Computed values

HfNb9 [P4/mmm] by WC -> average DOS within approximately ±0.2 eV of the Fermi level 1.576 states/eV per atom
C22H14N2 [P2_1/c] by HISS -> computed band gap 3.0 eV
Y6As2SbBi3 [C2/m], under 2 GPa pressure by r2SCAN -> average DOS within approximately ±0.4 eV of the Fermi level 0.128 states/eV per atom
BaPtSi [P2_13] by PBEsol -> average DOS within approximately ±0.4 eV of the Fermi level 0.293 states/eV per atom
diiron silicide [P-62m], under 6 GPa pressure by PBEsol -> magnetic moment per atom 1.1 μ_B/atom
RbSc5Te8 [C2/m], -2% uniaxial strain parallel to [100] by PBEsol -> V/N 30 Å^3/atom
PbMn2Cl6 [P-31m] by PBEsol -> single-crystal elastic constant C44 18.10 GPa, maximum site-projected spin moment 4.400 Bohr magnetons, E_MAE (easy axis > 0) -0.041 meV/atom, volumetric magnetocrystalline anisotropy Kmc (positive for easy axis, negative for easy plane) -0.265 MJ/m³, element-resolved orbital moment for the most magnetic element 0.005 Bohr magnetons, Poisson's ratio from the Hill-averaged bulk and shear moduli 0.343
Zr3Ir2PdAl3 [P-62m], lattice fixed to that of Zr3Co2PdAl3 by HSE06 -> computed band gap 0.0 eV